Relaxed structures from a DFT study of the reaction CH3* + H* → CH4(g) (recombinative desorption) at facing atoms of two dimer rows (Ge-CH3 and Ge-H) on otherwise H-covered Ge(001)-2×1

They can include metastable forms and reference structures, such as a clean host or a free molecule. Learned potentials proposed many of the starting structures, and made any amorphous part.

A slab (CGe112H50), relaxed in r2SCAN+rVV10 with the first 64 atoms held:
163
Lattice="16.001 0 0 0 16.001 0 0 0 25" pbc="T T F"
H 2 0.829 6
H 6 0.829 6
H 10.001 0.829 6
H 14.001 0.829 6
H 2 3.171 6
H 6 3.171 6
H 10.001 3.171 6
H 14.001 3.171 6
H 2 4.829 6
H 6 4.829 6
H 10.001 4.829 6
H 14.001 4.829 6
H 2 7.171 6
H 6 7.171 6
H 10.001 7.171 6
H 14.001 7.171 6
H 2 8.83 6
H 6 8.83 6
H 10.001 8.83 6
H 14.001 8.83 6
H 2 11.172 6
H 6 11.172 6
H 10.001 11.172 6
H 14.001 11.172 6
H 2 12.83 6
H 6 12.83 6
H 10.001 12.83 6
H 14.001 12.83 6
H 2 15.172 6
H 6 15.172 6
H 10.001 15.172 6
H 14.001 15.172 6
Ge 2 2 7
Ge 6 2 7
Ge 10.001 2 7
Ge 14.001 2 7
Ge 2 6 7
Ge 6 6 7
Ge 10.001 6 7
Ge 14.001 6 7
Ge 2 10.001 7
Ge 6 10.001 7
Ge 10.001 10.001 7
Ge 14.001 10.001 7
Ge 2 14.001 7
Ge 6 14.001 7
Ge 10.001 14.001 7
Ge 14.001 14.001 7
Ge 0 2 8.414
Ge 4 2 8.414
Ge 8.001 2 8.414
Ge 12.001 2 8.414
Ge 0 6 8.414
Ge 4 6 8.414
Ge 8.001 6 8.414
Ge 12.001 6 8.414
Ge 0 10.001 8.414
Ge 4 10.001 8.414
Ge 8.001 10.001 8.414
Ge 12.001 10.001 8.414
Ge 0 14.001 8.414
Ge 4 14.001 8.414
Ge 8.001 14.001 8.414
Ge 12.001 14.001 8.414
Ge 4.032 0 9.822
Ge 7.969 0 9.822
Ge 12.032 0 9.822
Ge 15.969 0 9.822
Ge 4.031 4 9.822
Ge 7.969 4 9.822
Ge 12.031 4 9.823
Ge 15.969 4 9.823
Ge 4.032 8 9.822
Ge 7.969 8.001 9.822
Ge 12.032 8 9.822
Ge 15.969 8.001 9.823
Ge 4.031 12.001 9.822
Ge 7.969 12.001 9.822
Ge 12.031 12 9.823
Ge 15.969 12.001 9.822
Ge 2 0 11.149
Ge 10 0 11.149
Ge 2 4 11.149
Ge 10 4.002 11.15
Ge 2 8 11.149
Ge 10.001 8.001 11.149
Ge 2 12.001 11.149
Ge 10 11.999 11.15
Ge 6 0 11.32
Ge 14.001 0 11.32
Ge 6 4 11.319
Ge 14 4.001 11.321
Ge 6 8.001 11.32
Ge 14.001 8 11.321
Ge 6 12.001 11.319
Ge 14 12 11.32
Ge 2 2 12.512
Ge 10 2.001 12.512
Ge 2 6 12.512
Ge 10.001 6.002 12.514
Ge 2 10 12.512
Ge 10.001 9.999 12.514
Ge 2 14.001 12.512
Ge 10 14 12.512
Ge 6 2 12.781
Ge 14 2 12.783
Ge 6.003 5.999 12.781
Ge 14 6.001 12.784
Ge 6.003 10.002 12.781
Ge 14 10 12.784
Ge 6 14 12.781
Ge 14 14 12.782
Ge 0.118 2 14.072
Ge 3.883 2 14.071
Ge 8.118 2.001 14.071
Ge 11.882 2 14.072
Ge 0.118 6 14.071
Ge 3.884 5.999 14.069
Ge 8.119 6.011 14.072
Ge 11.882 6.003 14.074
Ge 0.119 10.001 14.071
Ge 3.885 10.001 14.069
Ge 8.119 9.991 14.072
Ge 11.882 9.997 14.074
Ge 0.118 14.001 14.072
Ge 3.883 14.001 14.071
Ge 8.118 14.001 14.071
Ge 11.882 14 14.072
Ge 0.753 0 15.332
Ge 3.248 0 15.332
Ge 8.752 0 15.332
Ge 11.247 0 15.333
Ge 0.753 4 15.332
Ge 3.248 4 15.331
Ge 8.751 4.004 15.327
Ge 11.246 4.001 15.332
Ge 0.753 8 15.332
Ge 3.249 8 15.328
Ge 11.237 8.001 15.335
Ge 0.753 12.001 15.332
Ge 3.248 12 15.332
Ge 8.751 11.998 15.327
Ge 11.247 12 15.332
Ge 8.736 8 15.364
H 0.217 -0.001 16.775
H 3.784 0.001 16.775
H 8.216 0 16.774
H 11.782 0 16.775
H 0.218 4 16.775
H 3.785 4.002 16.774
H 8.218 3.997 16.772
H 11.779 4.001 16.776
H 0.22 8 16.775
H 3.786 8.001 16.772
H 11.782 8.001 16.776
H 0.218 12 16.775
H 3.785 12 16.774
H 8.218 12.003 16.772
H 11.779 12.002 16.776
H 6.935 8.01 17.159
C 8.025 8 17.197
H 8.359 7.106 17.722
H 8.375 8.884 17.73
